DFT results

With r2SCAN, we obtain for Y4PSe2Te (P2/m) a ⟨d⟩ from the Te site to its 6 NNs of 3.041 Å.
With r2SCAN, we obtain for InScY2Na4Te8 (C2/m) a ⟨d⟩ from the Te site to its 6 NNs of 3.140 Å.